DFT results

DFT (LDA) predicts that C6H6In2F2O4 in P-1, triclinic has a calculated band gap of 3.3 eV.
HSE12s gives D022 InPd3 a bulk modulus of 152 GPa.
SevenNet-l3i5 (machine-learned potential) predicts that CdCo6Mn5 in Cmmm, orthorhombic has an energy of formation of 0.1 eV per atom.
DFT-r2SCAN gives VNbCaO6 in Cm, monoclinic (remark: doubtful) a hole mass (harmonic mean over directions) of 4.094 m_e.
DFT-r2SCAN predicts that Al6Sr in P4/mmm, tetragonal has a density of 2.684 g/cm³, a mean distance to the nearest neighbour of 2.692 Å, a lattice constant a of 4.346 Å, a lattice constant c of 8.174 Å and a mean distance from the Al site to its first shell of neighbours of 2.623 Å.
GW (G₀W₀@r²SCAN) predicts that a two-dimensional crystal of MgCl2 (+0.5% biaxial strain in its plane) (remark: doubtful) has a calculated smallest direct gap of 10.04 eV.
DFT-PBEsol predicts that γ′-Co3Ti (+1.6% uniaxial strain along [111]) has a mean Fermi velocity of 2.400 10⁵ m/s, a largest spin moment on one atom of 1.120 μB, an energy relative to the unstrained cell of 2.845 meV/atom and a uniaxial stress, positive in tension of 5.242 GPa.
DFT-PBEsol predicts that Co3Ru in P-6m2 (remark: doubtful) has a magnetocrystalline anisotropy (positive for an easy axis) of -0.062 meV/atom and a magnetocrystalline anisotropy per volume (positive for an easy axis) of -0.892 MJ/m³.